Q: What does DFT (r2SCAN) give for Y at the Ga position (Y_Ga) in Ga1 In1 O4 Zn1 [P2/m] (cations ordered, energetically most favourable configuration at each charge) (remark: not checked against measurements)?
A: The Ω_rel at q = 0 is 13.3 Å³, the slope of the defect formation energy versus biaxial strain in the (001) plane (tensile positive) for charge state 0 is -67 meV/% and the formation energy change per unit tensile strain under [100] uniaxial stress, defect charge 0 is -2 meV/%.

Task: estimate the hybrid DFT (HSE06) result for Cu at the Si position (Cu_Si) in low quartz (SiO2) (charge -1, spin 1, about C2 symmetry, nucleus: Si with 4 O at 1.58 to 1.63 Å, 3.14 Å from the atom with the most spin, mean of 2 alike) (remark: the isotropic part lacks core polarization).
Answer: isotropic hyperfine interaction with the ²⁹Si nucleus -0.30 MHz and ²⁹Si anisotropic HFCC A_aniso (A∥ = A_iso + 2A_aniso) -0.75 MHz